DFT results

Cs2RbFeC6N6(010) (P21/c), N (out of CN2) termination above CN (out of CN2), C, Cs, N, C, RbFe, C, N, Cs, C, CN2, CN2 and C; r²SCAN; energy of filled surface states above the top of the valence band 0.40 eV; isotropic part of the surface stress tensor (positive for tension) -0.1 N/m
Ga3Ir(100) (P42/mnm), half a layer of Ga termination above 2 Ga and Ir; r²SCAN; surface formation energy 0.98 J m⁻²
AgBSe2 (I-42d), Se_{B} defect, growth conditions giving the lowest defect formation energy; r²SCAN with HSE06 band edges (remark: further charges may be stable); defect formation energy E^f for a mid-gap Fermi level 1.23 eV
Li2Rb2SiO4 (P-1), v_{Si} defect; r²SCAN with HSE06 band edges (remark: further charges may be stable); zero-phonon line (ZPL) for hole capture at q = -2 3.05 eV; relaxation energy for hole capture in charge state -2 1.08 eV; mean phonon energy Eph for capture of a hole by the -2 charge state 45 meV; classical hole capture barrier (q = -2) 0.91 eV; luminescence band maximum for radiative capture of a hole by the defect with charge -2 1.97 eV; FWHM at 300 K of the luminescence from hole capture by a centre of charge -2 0.62 eV
GaNi2Ti2Sb (I-42d), H_{i} defect, growth conditions giving the lowest defect formation energy; r²SCAN with HSE06 band edges; defect formation energy E^f for a mid-gap Fermi level 0.70 eV
LiTaO2 (P63/mmc), Li vacancy, in the growth that favours it most; r²SCAN with HSE06 band edges; defect formation energy at the valence band maximum (q = 0) 0.80 eV; defect formation energy at the valence band maximum (q = -1) 0.85 eV
alpha-platinic oxide (P63mc), H_{i} defect; r²SCAN+rVV10 with HSE06 band edges; zero-phonon line (ZPL) for hole capture at q = 0 2.09 eV; relaxation energy for hole capture in charge state 0 0.67 eV; mean phonon energy Eph for capture of a hole by the 0 charge state 51 meV; lower bound to the Huang-Rhys S factor for hole capture at a centre in charge state 0 13.2; classical hole capture barrier (q = 0) 0.75 eV; luminescence band maximum for radiative capture of a hole by the defect with charge 0 1.42 eV
Sr2GaAlSe5 (Cmc21), Ga vacancy; r²SCAN+rVV10 with HSE06 band edges (remark: further charges may be stable); number of unpaired electrons in the +3 charge state 0.00; number of unpaired electrons in the +1 charge state 0.00; number of unpaired electrons in the -1 charge state 0.00; number of unpaired electrons in the -2 charge state 1; number of unpaired electrons in the -3 charge state 0.00
SnHgAg2Te2Se2 (C2), v_{Se} defect, growth conditions giving the lowest defect formation energy; r²SCAN+rVV10 with HSE06 band edges (remark: further charges may be stable); defect formation energy at the valence band maximum (q = 0) 1.10 eV
CdHgS2(110) (Pna21), HgS termination above HgS, from the bulk band edges; r²SCAN+rVV10; IP 5.60 eV
SnRhZr (P-62c), dilute limit of Mn doping; r²SCAN (remark: it replaces Sn); enthalpy of solution at saturation 0.38 eV; volume change ΔV -3.2 Å³ per solute atom; magnetic moment m of the solute 4.0 μ_B
alpha-Mg2V2O7 (P21/c), O vacancy, site 4e at 0.25 0.14 0.68; r²SCAN with HSE06 band edges (remark: further charges may be stable); number of unpaired electrons in the +2 charge state 0.00; number of unpaired electrons in the +1 charge state 1; number of unpaired electrons in the 0 charge state 0.00
BiSb7Te12 (C2/m), Te_{Bi} defect; r²SCAN+rVV10 with HSE06 band edges (remark: further charges may be stable); transition level (+/-) above Ev 0.28 eV; transition level (+/-) below Ec 0.20 eV
monoclinic HfO2 (P21/c), Lu on Hf's site next to Lu on Hf's site; HSE (remark: the host may rearrange around Lu_Hf–Lu_Hf(0)); net spin moment at charge 0 0 μ_B
BaAl2P4O14 (P-1), N_{O} defect, on the 2i (0.32, 0.37, 0.24) site; HSE; acceptor level (0/-) above Ev 3.12 eV; acceptor level (0/-) below Ec 4.35 eV
Cr1.5Ti0.5AlC (P63/mmc), statistically disordered mixed crystal; r²SCAN; average volume per atom 11.8 Å³ per atom
tungstenite (tungsten(IV) sulfide) (P63/mmc), Cr_{W} defect; r²SCAN+rVV10 with HSE06 band edges; acceptor level (0/-) above Ev 1.17 eV; acceptor level (0/-) below Ec 0.41 eV
Ca3AsN (Pm-3m), (210) surface, ending in half a plane of CaAs over Ca2N, from the bulk band edges; r²SCAN; electron affinity (EA) 1.73 eV
CaSb2F8(110) (C2/m), F termination above F and Sb; r²SCAN+rVV10; surface formation energy 0.28 J m⁻²
AlInZnO4 (Cmcm), v_{Zn} defect, growth conditions giving the lowest defect formation energy; r²SCAN with HSE06 band edges; defect formation energy at the valence band maximum (q = +2) 3.69 eV; defect formation energy at the valence band maximum (q = +1) 4.05 eV; defect formation energy at the valence band maximum (q = 0) 3.59 eV; defect formation energy at the valence band maximum (q = -1) 4.58 eV; defect formation energy at the valence band maximum (q = -2) 6.52 eV
ThOBr (R-3m); r²SCAN+rVV10; average volume per atom 23.7 Å³ per atom
diamond-cubic germanium, tantalum hopping between interstitial positions, q = +2, unpaired electrons: 3; r²SCAN; Em (3D) 1.34 eV
Cd2Si2AsP3 (C2), O_{P} defect, Wyckoff site 4c, atomic coordinates 0.25, 0.24, 0.3; HSE; transition level (+/-) above Ev 1.56 eV; transition level (+/-) below Ec 0.35 eV
ZnMg2Te3(010) (Cc), MgZnTe2 termination above MgTe, from the bulk band edges; HSE; IP 6.16 eV